{"formula": "tetragonal InScN2", "sg": "P4/mmm", "xc": "LAK", "Voigt–Reuss–Hill shear modulus [GPa]": 118.1, "Hill-averaged Young's modulus [GPa]": 292.3, "mixing energy relative to InN and ScN in the Fm-3m structure [meV atom⁻¹]": 61.26, "ν_H": 0.237, "longitudinal sound speed in the polycrystalline material [km/s]": 7.380, "S-wave velocity of the polycrystalline material [km/s]": 4.331}
{"formula": "Heusler Ga2IrLi(110) slab", "case": "thickness t = 8.5 Å", "xc": "r2SCAN", "mean nearest-neighbour distance [Å]": 2.552, "extent of the slab's atomic coordinates along the surface normal [Å]": 6.903, "shortest interatomic distance [Å]": 2.495}
{"formula": "tetragonal Al2Ga5InN8", "sg": "I-4m2", "case": "neutral interstitial lithium (Li_i), 32-atom simulation cell, with respect to the elemental phases", "xc": "LDA", "remark": "doubtful: it includes the strain energy of another functional's geometry", "E_f [eV]": 1.67}
{"formula": "WMoGeSi3", "sg": "Amm2", "case": "(010) surface, 6.9 Å film", "xc": "PBE", "E_surf [J/m²]": 2.04}
{"formula": "rhombohedral AlGa2InO6", "sg": "R3", "case": "substitutional cadmium on the indium site (CdIn), 1/4 substitution", "xc": "LDA", "cell spin magnetic moment [μ_B]": 1, "maximum spin magnetic moment on a single atom [μ_B]": 0.098}
{"formula": "rhombohedral SnPbSe2(11-20) slab", "sg": "R-3m", "case": "thickness t = 8.7 Å", "xc": "PBE", "CBM depth below vacuum [eV]": 3.67}
{"formula": "A15 PtNb3", "case": "neutral platinum vacancy (VPt), 32-atom host supercell", "xc": "r2SCAN", "near-Fermi-level density of states (DOS, window half-width ≈ 0.4 eV) [states/eV per atom]": 1.021}
{"formula": "triclinic Sb4Se3Te3", "sg": "P-1", "case": "substitutional lead on the antimony site (PbSb) (site 2 of 2), 1/12 substitution", "xc": "rev-vdW-DF2", "lattice constant a [Å]": 4.189, "unit-cell parameter b [Å]": 7.242, "lattice parameter c [Å]": 10.20, "⟨d_NN⟩ (dopant site, 6-fold coordination) [Å]": 3.135, "ΔV_atom/V_atom [%]": 0.247}
{"formula": "trigonal CdZn2Mg3O6", "sg": "P31m", "case": "substitutional copper on the zinc site (CuZn), 1/6 substitution", "xc": "PBEsol", "substitution energy E_sub [eV]": 2.70}
{"formula": "trigonal InAg3(10-10) slab", "sg": "P-3m1", "case": "thickness t = 10.4 Å", "xc": "r2SCAN", "near-Fermi-level density of states (DOS, window half-width ≈ 0.2 eV) [states/eV per atom]": 0.285}
{"formula": "hexagonal titanium dioxide", "sg": "P6222", "experiment": "TiO2 (rutile, P42/mnm): formation enthalpy -945 kJ/mol, or -3.26 eV/atom (298 K)", "xc": "vdW-DF-cx", "formation energy from the elements [eV/atom]": -3.21}
{"formula": "rhombohedral CdMgSSe", "sg": "R3m", "xc": "PBE0@PBE", "theoretical band-gap energy [eV]": 3.19}
{"formula": "orthorhombic TiHf2N3(001) slab", "sg": "Immm", "case": "thickness t = 9.4 Å", "xc": "PBEsol", "workfunction [eV]": 3.40}
{"formula": "trigonal AlIn5N6", "sg": "P3m1", "case": "neutral nitrogen vacancy (VN) (site 6 of 6), 36-atom host supercell", "xc": "PBEsol", "theoretical largest gap near E_F [eV]": 0.278, "theoretical highest occupied to lowest unoccupied eigenvalue gap [eV]": 0.000}
{"formula": "monoclinic ZrHf2S3Se3", "sg": "Cm", "case": "nanosheet, 1 layer thick", "xc": "PET-OMAD-S+D3(BJ) (machine-learned potential)", "cleaving energy [J/m²]": 0.68}
{"formula": "hexagonal WV2C3(10-10) slab", "sg": "P-62c", "case": "thickness t = 12.8 Å", "xc": "PBE", "near-Fermi-level density of states (DOS, window half-width ≈ 0.2 eV) [states/eV per atom]": 0.706}